compound & case & theory & remark & bond length from Co to ammonia [Å] & bond length from Co to hydroxide [Å] & shortest bond length from Co to water [Å] & longest bond length from Co to water [Å] \\
\hline
Co(NH$_{3}$)(OH)(H$_{2}$O)$_{4}$⁺ (aq) & octahedral, quartet & B3LYP-D4/C-PCM with no outer waters & a structure keeps a stray imaginary mode & 2.139 & 1.953 & 2.192 & 2.232 \\